r²SCAN predicts that NaYSiO4 [Pnma] (remark: with a line 95% as strong at 901 cm⁻¹) has a strongest Raman line between 700 and 1400 cm⁻¹ of 839 cm⁻¹.
r²SCAN predicts that K2NbO4H [Pc, monoclinic] has an electronic permittivity of 3.67, a lowest optical vibration at Γ of 35 cm⁻¹, a highest vibration at Γ, with the longitudinal shift of 3762 cm⁻¹ and a mean frequency of the polar vibrations of 134 cm⁻¹.
DD-r2SCANH with spin-orbit coupling predicts that WCsAsO6 [P3, trigonal] has an excess of the least direct gap over the band gap by DD-r2SCANH of 0.00 eV.
a learned potential, on a structure that the potential relaxed and DFT didn't predicts that barium fluoride (BaF6) [I41/amd, tetragonal] has a volume by a learned potential, on a structure that it relaxed and DFT didn't of 16.94 Å³ per atom, a formation energy by a learned potential, on a structure that it relaxed and DFT didn't of -1.561 eV per atom and an energy above rivals by a learned potential, on a structure that it relaxed and DFT didn't of 263 meV per atom.
r2SCAN+rVV10 predicts that BrCl3 [R-3, rhombohedral] has a field gradient Vzz at Cl of 55.55 10²¹ V/m², an asymmetry η of the gradient at Cl of 0.01, a quadrupole resonance frequency of ³⁵Cl of 54.87 MHz and a quadrupole coupling of ³⁵Cl of 109.73 MHz.
r²SCAN predicts that NiPt2Zn3Sn3 [I-4m2] has a density of 9.89 g/cm³, an energy above competing phases of 33 meV/atom, a cohesive energy of 3.74 eV/atom and a states at Fermi level of 0.37 per eV per atom.
HSE06 gives lithium cadmium iodide (Li2CdI4) [I-42m, tetragonal] a computed least direct gap of 3.95 eV.
r²SCAN predicts that BaHfB2O6 [R-3, rhombohedral] (remark: without LO-TO splitting) has a highest zone-center phonon of 1263 cm-1.
AMSET in r2SCAN gives strontium zinc oxide (SrZn4O5) [Amm2, orthorhombic] (temperature: 300, carriers: electrons, doping: 19) a mobility of electrons at 300 K by AMSET of 139 cm²/(V s), a Seebeck coefficient with 10¹⁹ electrons per cm³ at 300 K by AMSET of -127 μV/K and a peak power factor with electrons at 300 K by AMSET of 3.4 μW/(cm K²).
r²SCAN gives ScBe4B [P6/mmm] a density of 2.63 g/cm³, an energy above competing phases of 161 meV/atom, a cohesive energy of 4.44 eV/atom and a states at Fermi level of 0.15 per eV per atom.
r²SCAN gives TlSe-type InKS2 a rise of pressure for each kelvin at fixed volume and 300 K by r2SCAN of 1.87 MPa/K and a thermal expansion along the least expanding axis at 300 K by r2SCAN of 10.5 10⁻⁶/K.
r²SCAN gives strontium nickel silicide (SrNi4Si) [P-6m2, hexagonal] a formation energy of -0.25 eV/atom.